DFT results

a-InGaZnO4 at a low density of 4.75 g/cm³, O atom (bonded to 1 Ga and 2 Zn; 3.87 Å from the defect) at interstitial H (charge -1; as H on metal; nearest metals Ga at 1.6 Å, Ga at 2.0 Å, Ga at 2.8 Å, Zn at 3.3 Å and In at 3.4 Å) by LAK on r2SCAN geometries (remark: such values missed their lab check; a learned potential made the glass; usually not the lowest form at this charge) => ¹⁷O quadrupolar coupling constant C_Q 5.06 MHz
amorphous indium gallium zinc oxide with an atomic ratio of In:Ga:Zn = 2:3:1, O atom (bonded to 1 In, 2 Ga and 1 Zn at 1.83 to 2.37 Å), defect-free, quenched sample 1 by LAK on r2SCAN geometries (remark: such values missed their lab check; a learned potential made the glass) => ¹⁷O quadrupolar coupling constant C_Q 3.88 MHz
a-InGaO (In:Ga = 1:1), O atom (bonded to 2 In and 1 Ga at 1.82 to 2.21 Å), defect-free, quenched sample 4 by r2SCAN meta-GGA (remark: such values missed their lab check; a learned potential made the glass) => ¹⁷O quadrupolar coupling constant C_Q 3.90 MHz, asymmetry ηQ of the quadrupole coupling tensor 0.32
amorphous indium gallium zinc oxide with an atomic ratio of In:Ga:Zn = 4:2:3, O atom (neighbours Zn at 1.92 Å (which has 3 O), Ga at 2.10 Å (5 O), In at 2.10 Å (5 O), In at 2.58 Å (6 O); 3.3 Å from the defect) at an O vacancy (charge 0; the missing O was bonded to 1 In, 1 Ga and 1 Zn; nearest metals Ga at 1.5 Å, In at 1.7 Å, Zn at 2.3 Å, In at 3.2 Å and Zn at 3.4 Å) by HSE06 on r2SCAN geometries (remark: such values missed their lab check; a learned potential made the glass) => ¹⁷O quadrupolar coupling constant C_Q 1.83 MHz, asymmetry ηQ of the quadrupole coupling tensor 0.44
amorphous indium gallium zinc oxide with an atomic ratio of In:Ga:Zn = 2:2:1, O atom (bonded to 2 In and 1 Ga; 3.05 Å from the defect) at interstitial H (charge -1; as a hydroxyl; nearest metals Ga at 2.3 Å, In at 2.4 Å, In at 2.4 Å, Zn at 2.5 Å and Ga at 2.5 Å) by r2SCAN meta-GGA (remark: such values missed their lab check; a learned potential made the glass; it may ionize in a larger cell; metals trap two of the electrons, and in HSE06 such forms are almost never as stable as charge +1) => ¹⁷O quadrupolar coupling constant C_Q 3.44 MHz, asymmetry ηQ of the quadrupole coupling tensor 0.51
a-InZnO (In:Zn = 1:1), O atom (bonded to 2 In and 2 Zn; 3.75 Å from the defect) at an O vacancy holding two H (charge +2; as one H on metal and a hydroxyl; the missing O was bonded to 4 In; nearest metals In at 1.9 Å, In at 2.2 Å, In at 2.3 Å, In at 2.3 Å and Zn at 3.5 Å) by LAK on r2SCAN geometries (remark: such values missed their lab check; a learned potential made the glass) => ¹⁷O quadrupolar coupling constant C_Q 3.39 MHz